DFT results

With r2SCAN molecular dynamics, we obtain for the recoil ejection of Ge from the surface of adsorbate-free buckled-dimer Ge(100)-p(2×2) surface (topmost Ge, 3-fold coordinated to Ge atoms of the surface, recoiling along the outward normal with an initial 6.674 eV, lateral cell area 1.28 nm², 0 K, single MD trajectory) a Ge height change z(13.92 fs) − z(0) of 0.57 Å, a Ge height change z(25.88 fs) − z(0) of 1.02 Å, a Ge height change z(42.75 fs) − z(0) of 1.55 Å, a Ge height change z(63.22 fs) − z(0) of 2.07 Å, a Ge height change z(82.89 fs) − z(0) of 2.51 Å and a Ge height change z(109.53 fs) − z(0) of 3.01 Å.